First-principles data

compound  system  functional  remark  result
SiO2 on biaxially strained Si0.75Ge0.25(001) (in-plane lattice constant of Si)  Si dangling bond (backed by two Si and one Ge, a model of the Pb1 centre) near the interface, 1.0 Å into the Si0.75Ge0.25 from interface 1, total charge +1, reaction: Si-H + H in a bond of the channel → bare Si + H2  HISS  one path at one site in one model; the H2 is bound to the site; the reactants have a lower arrangement; the same calculation in HSE06 missed its lab check  energy of the reaction's starting state measured from an isolated uncharged dangling bond, H2 in vacuum and a hole at the Si0.75Ge0.25 valence-band top -0.08 eV
Si dangling orbital (•Si≡Ge2Si) in the near-interface region of HfO2/SiO2 on (001)-oriented Si0.75Ge0.25 strained to the Si lattice  0.6 Å into the Si0.75Ge0.25 from interface 4, the lower (001) face of Si0.75Ge0.25 against SiO2, total charge +1, reaction: Si-H + H on an anion → bare Si + H2  HISS  one path at one site in one model; an end point may not be fully relaxed; the same calculation in HSE06 missed its lab check  energy of the reaction's starting state measured from an isolated uncharged dangling bond, H2 in vacuum and a hole at the Si0.75Ge0.25 valence-band top 0.35 eV; transition state (TS) energy with the zero set at the non-interacting neutral dangling bond, gas-phase H2 and Si0.75Ge0.25 valence-band-edge hole 0.92 eV